DFT results

Compound, Space group, Theory, Remark, Undoped electrical conductivity over relaxation time at 300 K [×10¹⁸ per Ω m s]
CaYCuTe2Se, Cmcm, r2SCAN with spin–orbit coupling, "The undoped crystal's own electrons and holes change the coefficient by 10 μV/K or more up to 10¹⁹ per cm³ at 900 K, and the second set's often at heavier doping and lower temperature too. Those values hang on the gap, and on giving electrons and holes the same relaxation time. r2SCAN usually makes a gap too narrow. HSE06 gives these bands a gap of 1.01 eV", 2e-06